Compound; Space group; System; Functional; Remark; Result
tetragonal Ni5Al; P4/mmm, #123; -; r²SCAN; -; "near-Fermi-level density of states (DOS, window half-width ≈ 0.2 eV) 1.010 states/eV per atom; spin polarization near E_F -62.59 %; maximum site-projected spin moment 0.633 μ_B"
Hf3B2N; P-3m1; +2.4% uniaxial strain along [0001], other dimensions held; rev-vdW-DF2; -; near-Fermi-level density of states (DOS, window half-width ≈ 0.2 eV) 0.338 states/eV per atom
rhombohedral Si3Nb2C2N3; R3m, #160; at 16 GPa; r²SCAN; -; near-Fermi-level density of states (DOS, window half-width ≈ 0.2 eV) 0.183 states/eV per atom
cubic TaCo4Au; F-43m, #216; no spin; HSEsol; -; near-Fermi-level density of states (DOS, window half-width ≈ 0.2 eV) 1.007 states/eV per atom
Ta2WB6; R-3m; -2% uniaxial strain along [11-20]; PBEsol; -; "near-Fermi-level density of states (DOS, window half-width ≈ 0.2 eV) 0.355 states/eV per atom; energy relative to the unstrained structure 5.858 meV atom⁻¹; uniaxial stress σ (positive in tension) -10.54 GPa"
tetragonal Mo2B; I4/mcm; +0.5% uniaxial strain along [001]; PBEsol; -; "near-Fermi-level density of states (DOS, window half-width ≈ 0.2 eV) 0.686 states/eV per atom; energy relative to the unstrained structure 0.327 meV atom⁻¹; uniaxial stress σ (positive in tension) 1.800 GPa"
orthorhombic CaVCrB6; Imm2, #44; +0.8% biaxial strain in the (001) plane; PBEsol; -; "near-Fermi-level density of states (DOS, window half-width ≈ 0.2 eV) 0.387 states/eV per atom; energy relative to the unstrained structure 1.607 meV atom⁻¹; average of the two in-plane principal stresses (tension taken as positive) 3.393 GPa"
tetragonal Zr8Cr; I4/mmm, #139; -; r²SCAN; -; near-Fermi-level density of states (DOS, window half-width ≈ 0.2 eV) 1.445 states/eV per atom
PtCoO2; R-3m; -1.5% uniaxial strain along [0001]; AM05; -; "near-Fermi-level density of states (DOS, window half-width ≈ 0.2 eV) 0.162 states/eV per atom; Fermi velocity averaged over the Fermi surface 6.366 10⁵ m/s; energy relative to the unstrained structure 3.821 meV atom⁻¹; uniaxial stress σ (positive in tension) -8.549 GPa"
orthorhombic Mo3B4; Immm, #71; on the lattice of Cr3B4; r²SCAN; -; near-Fermi-level density of states (DOS, window half-width ≈ 0.2 eV) 0.321 states/eV per atom
rhombohedral NaVS2; R3m, #160; +2% uniaxial strain along [11-20]; r²SCAN; "not the ground state; doubtful: the cells may be in different spin or electronic states, so their differences needn't come from the stated change"; "near-Fermi-level density of states (DOS, window half-width ≈ 0.2 eV) 0.593 states/eV per atom; Fermi velocity averaged over the Fermi surface 1.046 10⁵ m/s; maximum site-projected spin moment 1.882 μ_B"
tetragonal ordered IrGa0.2Al0.8; P4/mmm, #123; -; SOGGA; -; near-Fermi-level density of states (DOS, window half-width ≈ 0.2 eV) 0.344 states/eV per atom
cubic Sr2Ir; Fm-3m, #225; -; r²SCAN-L; -; "near-Fermi-level density of states (DOS, window half-width ≈ 0.2 eV) 0.917 states/eV per atom; Fermi velocity averaged over the Fermi surface 3.446 10⁵ m/s"
orthorhombic HfZr2CoNi2Al3; Amm2, #38; -; optB88-vdW; -; near-Fermi-level density of states (DOS, window half-width ≈ 0.2 eV) 0.702 states/eV per atom
orthorhombic ScRh4In3; Pmmm, #47; +1.5% uniaxial strain along [010]; MS-B86bl; -; near-Fermi-level density of states (DOS, window half-width ≈ 0.2 eV) 0.311 states/eV per atom
hexagonal Hf4AlC2As; P-6m2, #187; on the lattice of Hf4InC2As; r²SCAN; -; near-Fermi-level density of states (DOS, window half-width ≈ 0.2 eV) 0.394 states/eV per atom
orthorhombic ordered Hf2.5Zr0.5CP; Amm2, #38; +3% biaxial strain in the (100) plane; HSE06; -; "near-Fermi-level density of states (DOS, window half-width ≈ 0.2 eV) 0.324 states/eV per atom; energy relative to the unstrained structure 28.68 meV atom⁻¹; average of the two in-plane principal stresses (tension taken as positive) 9.149 GPa"
cubic Rh7In; Fm-3m, #225; -; LDA; -; near-Fermi-level density of states (DOS, window half-width ≈ 0.2 eV) 1.071 states/eV per atom
orthorhombic PdCoNi4; Pmmm, #47; -; PBEsol+SOC; -; "near-Fermi-level density of states (DOS, window half-width ≈ 0.2 eV) 1.325 states/eV per atom; maximum site-projected spin moment 1.775 μ_B; max. abs. orbital moment on a single atom 0.069 μ_B"
Y2Ta2Rh3; R-3m; -; r²SCAN; -; near-Fermi-level density of states (DOS, window half-width ≈ 0.2 eV) 0.640 states/eV per atom
IrNi6Au; P4/mmm; -; PBEsol; -; "near-Fermi-level density of states (DOS, window half-width ≈ 0.2 eV) 1.663 states/eV per atom; spin polarization near E_F -26.00 %; maximum site-projected spin moment 0.543 μ_B"
TiCo4Pt; F-43m; -1% biaxial strain in the (111) plane; r²SCAN+rVV10; doubtful; "near-Fermi-level density of states (DOS, window half-width ≈ 0.2 eV) 1.096 states/eV per atom; spin polarization near E_F -57.54 %; maximum site-projected spin moment 1.868 μ_B; orbital magnetic moment of the most magnetic element 0.044 μ_B; energy relative to the unstrained structure 2.667 meV atom⁻¹; average of the two in-plane principal stresses (tension taken as positive) -3.611 GPa"
B1 InP; -; -; sX-LDA; -; "near-Fermi-level density of states (DOS, window half-width ≈ 0.2 eV) 0.452 states/eV per atom; Fermi velocity averaged over the Fermi surface 8.100 10⁵ m/s"
B19 VPt; -; -; WC; -; "near-Fermi-level density of states (DOS, window half-width ≈ 0.2 eV) 1.003 states/eV per atom; Fermi velocity averaged over the Fermi surface 3.095 10⁵ m/s"